Simulation summary

## AgLiCdSiS4 (I-4)
PET-OMAD-S+D3(BJ) (machine-learned potential) results
formation enthalpy: -0.80 eV/atom

## MgNb3O8 (Cm)
optB86b-vdW results
remark: doubtful: it includes the strain energy of another functional's geometry
formation enthalpy: -2.89 eV/atom

## MgCo2O3 (Immm)
DFT (PBEsol) results
remark: not the ground state
formation enthalpy: -1.27 eV/atom

## Pd2AuSi4 (R-3m)
HSE06 hybrid DFT results
remark: doubtful: it includes the strain energy of another functional's geometry
formation enthalpy: -0.20 eV/atom

## In5P2Sb3 (Imm2)
SCAN+rVV10 results
remark: doubtful: it includes the strain energy of another functional's geometry
formation enthalpy: -0.18 eV/atom

## Ag2HgSiS3Se (Cm)
PET-MAD-S 1.6 (machine-learned potential) results
formation enthalpy: -0.41 eV/atom

## In6TaVO8 (Pmm2)
vdW-DF-C09 results
formation enthalpy: -1.71 eV/atom

## Mn3FeB4 (Pm)
HSE06 hybrid DFT results
remark: doubtful
formation enthalpy: -0.13 eV/atom